DFT results

tetragonal P42/nmc ZrO2 with Ti substituting 6.25% of the cations, -3% biaxial strain relative to the polar phase's (111) plane, lowest-energy orientation for this phase, one Zr30Ti2O64 SQS cell; DFT-LDA (remark: not checked against measurements; the tetragonal cell is distorted, and is tetragonal only on average); min(apc, bpc, cpc) 5.013 angstrom; intermediate edge length of the pseudocubic cell 5.021 angstrom; longest edge of the pseudocubic cell 5.150 angstrom
O atom transfer from adsorbed CH3CH(O)CHN(CH2)CH2 to the Si-terminated NiSi2(111) surface, leaving CH3CHCHN(CH2)CH2*; harmonic transition-state theory on RPBE//rev-vdW-DF2 (remark: a lower minimum than the products' lies just after the saddle); log10 of the reverse rate coefficient in s⁻¹ per surface site at 300 °C, for unit coverages of the reacting species 2.2
amorphous WO3 with 4.1 OH/nm² (model of the native oxide on W), bis(ethylcyclopentadienyl)ruthenium adsorbed on a full inhibitor layer of bis(dimethylamino)dimethylsilane (bound by SiMe2(NMe2)2 + 2 H* → SiC4H13N* + C2H7N; 2.0 per nm²), cell footprint 1.46 nm²; transition-state theory on HSE06-D3(BJ)//r2SCAN+rVV10 (remark: not checked against measurements; one patch of a glass that a learned potential made; with estimated vibrations); Arrhenius activation energy Ea,des for desorption of the intact molecule, T = 250 °C 0.77 eV; lg(k_des/s⁻¹), molecular desorption, T = 150 °C 9.1; lg(k_des/s⁻¹), molecular desorption, T = 250 °C 10.9; lg(k_des/s⁻¹), molecular desorption, T = 350 °C 12.0
indium arsenide, fluorine replacing arsenic, charge state +2, F relaxed off-center; HSE; F–In distance for the 2 nearest In atoms among the neighbors of F and of its initial site 2.25 angstrom; longitudinal force constant between F and each of the 2 nearest In atoms neighboring it or its starting site 2.5 eV/Å²; interatomic distance between F and the 3rd through 4th nearest of the indium atoms neighboring it or its unrelaxed position 3.73 angstrom; longitudinal spring constant between fluorine and its 3rd through 4th nearest indium atoms among the neighbors of its relaxed and initial positions -0.4 eV/Å²
gas-phase dissociation SiCp → Si + Cp; B2GP-PLYP-D3(BJ)//ωB97X-D3(BJ) (remark: not checked against measurements); bond dissociation energy D_0 3.06 eV
gas-phase reaction GaBr → Ga + Br; a collision-limit estimate on ωB97M-V//PBE0-D3(BJ) (remark: not checked against measurements); log₁₀ of the upper-bound high-pressure-limit rate coefficient in s⁻¹ at 200 °C -28.7; log₁₀ of the upper-bound high-pressure-limit rate coefficient in s⁻¹ at 300 °C -21.2; log₁₀ of the upper-bound high-pressure-limit rate coefficient in s⁻¹ at 400 °C -15.8
amorphous phase of In-Ga-Zn-O with 1:3:2 cation stoichiometry, O atom (bonded to 2 Ga at 1.83 to 1.84 Å), sample 3, generated by quenching, no defect introduced; LAK on r2SCAN geometries (remark: such values missed their lab check; a learned potential made the glass); ¹⁷O C_Q 4.12 MHz
initially bare Mo(100), after adsorbing 10.1 N per nm², reaction 1/2 N2(g) → N(surface), 0.79 nm² cell; rev-vdW-DF2//r2SCAN+rVV10 (remark: r2SCAN+rVV10 missed its lab check; a rebuilt layer, which a real surface needn't reach; r2SCAN+rVV10's magnetism here may be an artefact); integral reaction energy at this coverage, averaged from zero coverage -2.04 eV; mean energy of reaction for raising the coverage from 7.6 per nm² to this value -1.87 eV
Ge-H oxidation of GeF3-H by CH3COOOH(aq), with 3 extra water molecules treated explicitly, 1 mol L⁻¹ etchant, oxidation via a multistep mechanism; LC-ωPBE-D3(BJ)/SMD//B3LYP-D4 (remark: this method missed its lab check); ΔGRC relative to isolated reactants (T = 25 °C) 33.2 kJ/mol; relative Gibbs energy of intermediate 1 (adduct, 25 °C, separated reactants = 0) 14.9 kJ/mol; G_rel(TS2) at 25 °C (Ge–O bond making, isolated reactants = 0) 34.4 kJ/mol; Gibbs free energy of the second intermediate (adduct) relative to the separated reactants at 25 °C 24.0 kJ/mol; Gibbs energy of the third transition state relative to the separated reactants (Ge-O forms, H-O forms, Ge-H breaks, O-O breaks and 2 H transfers, 25 °C) 130.0 kJ/mol; Gibbs free energy change from the separated reactants to the product complex at 25 °C -389.9 kJ/mol
polar Pca2₁ phase of ZrO2 with 6.25 cat.% Sc and compensating vacancies on 1.56% of O sites, (001) film, +1% epitaxial strain, one Zr30Sc2O63 SQS supercell; r2SCAN+rVV10 (remark: not checked against measurements); average clamped static dielectric constant 25.8; static relative permittivity εr along the film normal at constant strain 28.0; mean optical dielectric constant 5.00; low-frequency dielectric constant along [100], the long axis, at constant strain 21.7; κ along b (static, fixed strain) 27.8; ε33^S (static, polar axis c) 28.0
silicon, substitutional tantalum impurity, energetically preferred configuration in each charge state; DD-r2SCAN; lowest principal elastic dipole moment at charge 0 (positive sign: defect expands the lattice) 5.2 eV; median of the three elastic dipole tensor eigenvalues for the defect with charge 0 (positive when the crystal tends to expand) 5.2 eV; P1 in the 0 charge state (elastic dipole principal values ordered P1 ≥ P2 ≥ P3, positive for dilatation of the crystal) 8.5 eV
hydroxylated (101) face of α-cristobalite SiO2 with 4.9 OH nm⁻² present as single silanols, band of the antisymmetric Si-O stretch of O bonded to two Si (one mode per cell) at the reacting site after the step O-H* + Si(nPr)Cl3 → O-SiCl3* + C3H8, cell covering 1.6 square nanometres; GGA-PBEsol (remark: not checked against measurements; the product may have lower forms; rough, from few k-points); total in-plane IR intensity per cell (both components added) 16 km/mol
tetragonal (P4mm) PbTiO3(001) sandwiched between short-circuited Ir(001) electrodes, 17 cation planes thick, ending in PbO, fcc Ir strained to fit the film, abrupt single-domain model; PBEsol on r2SCAN+rVV10 geometries (remark: not checked against measurements); out-of-plane electric field Ez inside the film (negative if antiparallel to P) 0.5 MV/cm
Ta3Sb (Pm-3n, #223), r²SCAN geometry; r2SCAN with spin–orbit coupling; ρ₀ × λ, isotropic constant electron mean free path 48.5 ×10⁻¹⁶ Ω m²
amorphous hydrogenated silicon carbonitride (a-SiCN:H) containing 39 at.% hydrogen (Si36N22C28H54 model), reaction Si-N + H2O → Si-OH + H-N of one molecule with one Si-N bond, for scission of one 1.77 Å bond chosen for a low saddle-point energy, between the attacked Si (bonded to 2 N, 2 C) and the leaving N (bonded to 1 H, 2 Si, at 116° and 118° to the bond); r2SCAN+rVV10 (remark: the glass is a bond-switching model); ΔZPE of the pre-reaction complex (vs. free molecule + bare glass) 0.08 eV; ZPE correction to ΔE_rxn (relative to the separated gas molecule and glass) 0.15 eV
AlMe2Cl adsorbed on a free monolayer of MoS2, with one top S in 16 missing, coverage 0.72 per nm², intact; r2SCAN+rVV10 (remark: not checked against measurements); binding energy relative to ½ (Me2AlCl)2 in the gas phase (negative = more stable than the free molecule) 0.01 eV
HfZrO4 (P-1), Cr on Zr's site, an ordered alloy; DD-RSH-CAM (remark: less sure for a partly filled d or f shell; a charge may not be stable; this method missed its lab check); (2+/+) CTL above the VBM 0.21 eV; (2+/+) CTL below the CBM 6.31 eV
one Pt atom replacing one Si atom 3.1 Å under the Si-terminated (011) face of PtSi, b < a < c setting; RPBE on rescaled rev-vdW-DF2 geometries (remark: the same calculation in rev-vdW-DF2 missed its lab check on pure metals); substitution energy of Pt for Si relative to bulk Pt and bulk Si 1.11 eV; segregation energy relative to the equivalent site 5.1 Å below the surface (negative if this site is favored) 0.03 eV
amorphous In-Ga-Zn oxide (In:Ga:Zn = 3:1:2), O atom (bonded to 4 In; 3.91 Å from the defect) at interstitial H (charge -1; as a hydroxyl; nearest metals In at 2.3 Å, In at 2.4 Å, In at 2.4 Å, In at 2.8 Å and In at 2.9 Å); HSE06 on r2SCAN geometries (remark: such values missed their lab check; a learned potential made the glass; it may ionize in a larger cell; metals trap two of the electrons, and in HSE06 such forms are almost never as stable as charge +1); ¹⁷O C_Q 2.44 MHz
an isolated pair of neutral He and Br atoms, lowest electronic state found, spin-unrestricted; scalar-relativistic r2SCAN; S² expectation value at an internuclear distance of 0.3 Å 0.75; S² expectation value at an internuclear distance of 0.35 Å 0.75; S² expectation value at an internuclear distance of 0.4 Å 0.75; S² expectation value at an internuclear distance of 0.45 Å 0.75; S² expectation value at an internuclear distance of 0.5 Å 0.75; S² expectation value at an internuclear distance of 0.6 Å 0.75
bare HfO2(001) (monoclinic, rearranged, 5.7 HBr adsorbed per nm²), reaction HBr(g) → HBr(surface, split or whole), simulation cell with a 1.05 nm² cross-section parallel to the surface; HSE06//r2SCAN+rVV10 (remark: not checked against measurements; a rebuilt layer, which a real surface needn't reach); integral reaction energy at this coverage, averaged from zero coverage -1.46 eV; mean energy of reaction for raising the coverage from 2.8 per nm² to this value -1.14 eV
one Ir atom on a free-standing octahedral (1T) HfS2 monolayer missing one S atom from the upper face and a nearest S atom from the lower face; HSE06+rVV10 on r2SCAN+rVV10 geometries (remark: the same calculation in r2SCAN+rVV10 missed its lab check); E_sheet + E_free atom − E_sheet+atom at the most stable site 8.21 eV; saddle-point energy for permeation relative to the free atom -5.83 eV; energy relative to an adatom on the pristine sheet at its deepest site -3.43 eV; saddle-point energy for permeation through the sheet, relative to an adatom on the pristine sheet -1.05 eV
CF2C(O)CC(CF3)O* → CF3C(O)CCO* + CF2* on Ir(211); r2SCAN+rVV10//rev-vdW-DF2 (remark: not checked against measurements); reaction energy E_rxn, non-interacting separate adsorbates -0.90 eV
gaseous TiHCl, name: chlorohydridotitanium; ωB97M-V//ωB97X-D3(BJ) (remark: not checked against measurements; spin-contaminated); vertical electron affinity 0.83 eV